First-principles data

Calculations on the reaction NH* + O* → OH* + N* on Rh(111) with r2SCAN+rVV10//rev-vdW-DF2 (remark: the same calculation in rev-vdW-DF2 missed its lab check; the slab's lower magnetic state isn't used) yield a reaction barrier referenced to the separately adsorbed reactants of 1.63 eV.

Calculations on a surface Hf atom (bonded to 6 O and H; 1.7 Å below the adsorbate-free surface's top heavy atom) beside reacted Ta(NMe2)5 (turned into C10H31N5Ta (with H from the slab, on Hf and O)) on hydroxylated monoclinic HfO2(-111) surface (2.3 terminal OH/nm², 2.3 bridging OH/nm²) (0.76 nm⁻² coverage) with r2SCAN+rVV10 (remark: other products may be lower) yield a minimum Hf–O bond length of 2.00 Å, a largest bond length d(Hf–O) of 2.25 Å and a Hf–H bond length of 2.36 Å.

Calculations on the gas-phase reaction SiH3(NsBu2) + NH3 → SiH2(NH2)(NsBu2) + H2 with ωB97M-V//PBE0-D3(BJ) yield an enthalpy of reaction at 298 K of -54.8 kJ mol⁻¹, a G(products) − G(reactants) at 298 K and 1 bar of -41 kJ mol⁻¹, a G(products) − G(reactants) at 500 K and 1 bar of -34 kJ mol⁻¹ and a G(products) − G(reactants) at 700 K and 1 bar of -28 kJ mol⁻¹.

Calculations on the gas-phase reaction CH3CH(CH3)NCHCH3 → CH3CHCH3 + CH3CHN with optB88-vdW//PBE0-D3(BJ) (remark: not checked against measurements) yield an enthalpy of reaction at 298 K of 297.6 kJ mol⁻¹.

Calculations on the Σ97 (978)[11-2] symmetric tilt grain boundary in bcc Mo with RPBE (remark: not checked against measurements) yield a work of separation per unit area of 3.78 J m-2.

With LDA on r2SCAN geometries, we obtain for the extrinsic stacking fault (ESF) on (111) in BP (space group F-43m) (remark: not checked against measurements) a fault energy per unit area of 7.3 mJ/m².

Calculations on gaseous ZrMeCl (name: chloro(methyl)zirconium) with r2SCAN-D4//ωB97X-D3(BJ) (remark: not checked against measurements; a ground state's spin is unsure) yield an IE_ad of 6.65 eV, an E(neutral) − E(anion) with both at the neutral equilibrium geometry of 0.81 eV and an AEA of 0.91 eV.

Calculations on the intermediate in the aqueous cleavage of the Si-H bond of SiH(SiH3)2-H (a cluster model of silicon) by HF2⁻ with NH4⁺ (3 further explicit waters, etchant at 1 mol/L, its parts already together, associative path; at this point: adduct) with ωB97M-V/SMD//B3LYP-D4 yield a Wiberg bond index of the Si–H bond to the leaving group of 0.91, an IAO net charge q(Si) of the central atom of 0.47 e, an IAO-derived partial atomic charge on the H being displaced of -0.17 e and a Wiberg bond index of the newly formed Si–F bond of 0.25.

Calculations on polar orthorhombic (Pca21) ZrO2 with Ge on 6.25% of the cation sites (clamped to the polar phase's (111) plane at +1% biaxial strain, in its own lowest orientation, one quasi-random Zr30Ge2O64 cell) with r2SCAN+rVV10 yield an effective coordination number of germanium of 5.5, an average first-shell bond length of Ge of 1.917 Å, an effective coordination number of zirconium of 6.4, an average first-shell bond length of Zr of 2.136 Å, an effective coordination number of oxygen of 3.2 and an average first-shell bond length of O of 2.116 Å.

With r2SCAN+rVV10, we obtain for the reaction Cl* + H* → HCl(g) (recombinative desorption) at the two atoms of one dimer (Ge-Cl and Ge-H) on H/Si(001)-(2×1), H-covered everywhere but the reaction site (periodic surface cell, 2.36 nm²) (remark: not checked against measurements) a ΔE_rxn (separated products) of 2.21 eV, a ΔE_rxn (adsorbed products, before desorption) of 1.88 eV and an energy cost of desorbing the gaseous product from the surface of 0.34 eV.

With LAK on r2SCAN geometries, we obtain for an In atom (bonded to 5 O at 2.02 to 2.54 Å) in amorphous 3:2:1 indium-gallium-zinc oxide (defect-free, melt-quenched sample 2) (remark: such values missed their lab check, which had only other elements; a learned potential made the glass) a ¹¹⁵In NMR quadrupolar coupling parameter C_Q of 236 MHz.

With HSE06 (relaxed in HSE06), we obtain for low-density amorphous InGaZnO4 (5.53 g/cm³) with one O atom replaced by N (O site originally coordinated by Ga (1.83 Å), two Zn (1.98 and 2.49 Å) and In (2.16 Å)) (remark: a learned potential made the glass; not checked against measurements, and a related check on crystals missed; the RPA puts such levels lower in energy; one site in one model) a (+/-) level's depth below the conduction band minimum of 1.14 eV.

With PBEsol, we obtain for a rutile-based superlattice of TiO2 and HfO2 layered parallel to the (100) plane (1 and 1 cation planes in turn, stress-free, space group Cmm2, the ideal rutile cell's axes) (remark: the same calculation in r2SCAN+rVV10 missed its lab check; the cell is polar, so this may be a frozen ferroelectric's response; its symmetry isn't settled; undoped rutile TiO2 comes out much too soft) a wavenumber of the soft transverse optical phonon polarised along a of 184 cm⁻¹, a soft-mode frequency along the b axis of 184 cm⁻¹, a soft-mode wavenumber along c of 302 cm⁻¹, a proportion of the ionic dielectric response along a arising from the soft phonon of 0.42, a soft-mode fraction of the ionic dielectric constant along b of 0.42 and a relative contribution of the soft mode to the lattice dielectric constant along c of 0.92.

Calculations on the etch step (*N)SiF3 + HF(g) → *NH + SiF4(g) (HF breaking the last Si-N back bond; once the site has reacted with 2 HF) on OH/NH-terminated β-Si3N4(0001) (6.0 OH/nm², 6.0 NH/nm²) (supercell cross-section 1.50 nm²) with HSE06-D3(BJ)//r2SCAN+rVV10 with a ωB97M-V cluster correction (remark: r2SCAN+rVV10 missed its lab check on barriers; a higher saddle may lie on the way; the reference surface relaxed to a lower form; the surface is metastable, as it has a lower form) yield a reaction barrier measured from the adsorbed initial state of 1.07 eV, a transition-state energy relative to the separated reactants of 0.46 eV and a reverse activation barrier with respect to the adsorbed final state of 1.43 eV.

Calculations on substitutional Se on the P site (Se_P) in zinc blende InP (space group F-43m) (optimal growth conditions for doping, Se at -1.31 eV and P at -0.71 eV on a chemical-potential scale where the pure elements are 0) with r2SCAN+rVV10 with HSE06 band edges (remark: not checked against measurements) yield an energy of formation for net charge +1 with the electron chemical potential at the VBM of -0.80 eV and an E_form (EF at midgap) of -0.09 eV.

Calculations on the gas-phase reaction [NbH5]2 → 2 NbH5 with a collision-limit estimate on CCSD(T)//PBE0-D3(BJ) (remark: not checked against measurements) yield a log10(k∞,max/s⁻¹) at 200 °C of -14.1, a log10(k∞,max/s⁻¹) at 300 °C of -8.4 and a log10(k∞,max/s⁻¹) at 400 °C of -4.3.

Calculations on a surface Ni atom (bonded to 6 Si, and to Mo of the adsorbate; 1.3 Å below the adsorbate-free surface's top heavy atom) beside intact adsorbed MoO2Cl2 on bare NiSi(010), in the setting Pnma, whose b is the shortest axis (coverage 0.89 per nm²) with r2SCAN ΔSCF on r2SCAN+rVV10 geometries (remark: its lab check passed, but had no case like this; the thin slab distorts; the surface is metastable, as it has a lower form) yield a Ni 2p3/2 CLS relative to the substrate component of -0.20 eV, an initial-state contribution to the Ni 2p3/2 core-level shift relative to the substrate peak of -0.20 eV and a final-state component of the Ni 2p3/2 CLS (referenced to the substrate line) of 0.00 eV.

With optB88-vdW//rev-vdW-DF2, we obtain for the reaction CH3C(a) → CH2C(a) + H(a) on IrSi(011), Si termination, b < a < c axis convention (remark: the same calculation in rev-vdW-DF2 missed its lab check) an activation energy from the adsorbed reactant of 0.85 eV.

With r2SCAN on r2SCAN+rVV10 geometries, we obtain for one Ne atom in porous organosilicate glass (SiCOH) with two methyl groups to three Si (modelled as Si27C18O45H54) (at one cell's bottleneck, centred 2.89 Å from the nearest atom of the undisturbed glass, closest contact Ne to H 2.91 Å) (remark: not checked against measurements; the glass is a bond-switching model; a lower path may be missing; the top is approximate, as no saddle converged) an Ea for permeation (highest transition state on the easiest route through the glass vs. the free gas) of -0.02 eV and an energy barrier for diffusion along the easiest path through the glass (highest point minus lowest-energy site) of 0.02 eV.

With ωB97X-D3(BJ), we obtain for gaseous GeMe2Br⁺ (singlet, cation of: bromodimethylgermanium) a Ge–C distance (center to ligand) of 1.908 Å, a R_Ge–Br of 2.208 Å, a Br–Ge–C interatomic angle of 116 degrees and a C–Ge–C angle of 128 degrees.

Calculations on an inhibitor layer of 3-hexyne (bound by hexyne + H* → C6H11*) on amorphous WO3 with 4.1 × 10¹⁴ OH/cm² (model of W native oxide) (simulation cell cross-section 1.46 nm²) with rev-vdW-DF2//r2SCAN+rVV10 (remark: r2SCAN+rVV10 missed its lab check on layers' densities and losses; one patch of a glass that a learned potential made) yield a mean reaction energy of the molecules added between 0 and 0.7 per nm² of -1.75 eV, a mean reaction energy of the molecules added between 0.7 and 1.4 per nm² of -1.77 eV, a mean reaction energy of the molecules added between 1.4 and 2 per nm² of -1.59 eV, a mean reaction energy of the molecules added between 2 and 2.7 per nm² of -1.26 eV and a mean reaction energy of the molecules added between 2.7 and 3.4 per nm² of -0.56 eV.

With LAK on r2SCAN geometries, we obtain for an O atom (neighbours Ga at 1.87 Å (which has 4 O), Zn at 1.99 Å (4 O), In at 2.09 Å (4 O), Zn at 2.28 Å (5 O); 3.78 Å from the defect) at an O vacancy holding one H (charge 0; as H on metal; the missing O was bonded to 2 In and 2 Zn; nearest metals In at 1.9 Å, Zn at 2.0 Å, Zn at 2.2 Å, In at 2.7 Å and Zn at 3.5 Å) in amorphous 1:1:2 indium-gallium-zinc oxide (remark: not checked against measurements; a learned potential made the glass; this form is never the stable one in HSE06) an isotropic hyperfine interaction constant of the ¹⁷O nucleus of -39.9 MHz, a principal ¹⁷O hyperfine coupling constant of smallest magnitude of -30.8 MHz, an intermediate-magnitude ¹⁷O A-tensor principal component of -31.1 MHz and a ¹⁷O hyperfine tensor eigenvalue of greatest magnitude of -57.7 MHz.

Calculations on gaseous BCl2(NH3) (name: amminedichloroboron) with CCSD(T)//ωB97X-D3(BJ) (remark: not checked against measurements) yield a vertical ionization energy of 6.81 eV, an IE_ad of 5.57 eV, an E(neutral) − E(anion) with both at the neutral equilibrium geometry of 0.29 eV, an adiabatic EA with the anion optimized to a complex of weakly interacting fragments of 0.59 eV and a vertical electron detachment energy of the weakly bound anionic fragment complex of 2.45 eV.

Calculations on gaseous guan⁺ (singlet, rearranged, cation of: the neutral radical of the N,N'-diisopropyl-2-dimethylamidoguanidinato ligand) with ωB97X-D3(BJ) yield a lowest N Hirshfeld atomic charge of -0.17 e and a most positive nitrogen Hirshfeld atomic charge of 0.02 e.